Compound  Symmetry  Case  Functional  Remark  Result
HgBr  I4/mmm  under uniaxial strain of -1.6% in the [100] direction  optB88-vdW  -  directional harmonic mean hole mass ⟨1/m$_h$*⟩⁻¹ 0.671 mₑ
SnSi$_5$C$_6$  C2  at 15 GPa  DFT-LDA  -  directional harmonic mean hole mass ⟨1/m$_h$*⟩⁻¹ 0.565 mₑ
ordered Ge$_{0.3125}$Si$_{0.6875}$  Pm  +1% equibiaxial strain in (001)  GGA-PBEsol  -  directional harmonic mean hole mass ⟨1/m$_h$*⟩⁻¹ 0.180 mₑ; strain energy E$_s$ 2.629 meV atom⁻¹; mean biaxial stress (tension positive) 1.980 GPa
ordered Ga$_{0.125}$Al$_{0.875}$P  Pm  under uniaxial strain of +1% in the [010] direction  GGA-PBEsol  -  directional harmonic mean hole mass ⟨1/m$_h$*⟩⁻¹ 0.424 mₑ; strain energy E$_s$ 0.782 meV atom⁻¹; longitudinal stress in uniaxial tension (+) or compression (−) 1.222 GPa
ordered In$_{0.8}$Al$_{0.2}$P  Cm  under uniaxial strain of -1.5% in the [010] direction  GGA-PBEsol  -  directional harmonic mean hole mass ⟨1/m$_h$*⟩⁻¹ 0.178 mₑ; strain energy E$_s$ 1.653 meV atom⁻¹; longitudinal stress in uniaxial tension (+) or compression (−) -1.441 GPa
CdZn$_3$S$_2$Te$_2$  P$\bar{4}$m2  -  GGA-PBE  doubtful  directional harmonic mean hole mass ⟨1/m$_h$*⟩⁻¹ 0.217 mₑ
Ba$_2$ScTaO$_6$  P4/mmm  -  GGA-PBE  doubtful  directional harmonic mean hole mass ⟨1/m$_h$*⟩⁻¹ 1.667 mₑ
W2MoO9  Cmmm  at 2.5 GPa  GGA-PBE  doubtful: the gap is so narrow that the bands may be inverted  directional harmonic mean hole mass ⟨1/m$_h$*⟩⁻¹ 1.883 mₑ
HfGeO4  P-4m2  -  GGA-PBEsol  doubtful  directional harmonic mean hole mass ⟨1/m$_h$*⟩⁻¹ 1.675 mₑ
AlGe2TaO6  Fm-3m  at 2.5 GPa  GGA-PBE  doubtful  directional harmonic mean hole mass ⟨1/m$_h$*⟩⁻¹ 0.415 mₑ
MgCd3Zn3Se7  R3m  +4.5% biaxial strain in the (0001) plane, other dimensions held  GGA-PBEsol  -  directional harmonic mean hole mass ⟨1/m$_h$*⟩⁻¹ 0.765 mₑ; strain energy E$_s$ 34.74 meV atom⁻¹; mean biaxial stress (tension positive) 4.611 GPa
Li4AgBr5  I4/mmm  -  GGA-PBE  -  directional harmonic mean hole mass ⟨1/m$_h$*⟩⁻¹ 0.522 mₑ
Ge$_5$SSe$_2$Te$_2$  Cm  -  GGA-PBEsol  -  directional harmonic mean hole mass ⟨1/m$_h$*⟩⁻¹ 0.087 mₑ
GeSiO4  Cmmm  on the lattice of SnSiO4  SCAN  -  directional harmonic mean hole mass ⟨1/m$_h$*⟩⁻¹ 1.425 mₑ
wurtzite AlN  P63mc  -0.8% uniaxial strain along [0001]  revPBE  -  directional harmonic mean hole mass ⟨1/m$_h$*⟩⁻¹ 0.673 mₑ
Ga$_3$InAlN$_5$  Cm  -  GGA-PBE  doubtful  directional harmonic mean hole mass ⟨1/m$_h$*⟩⁻¹ 0.670 mₑ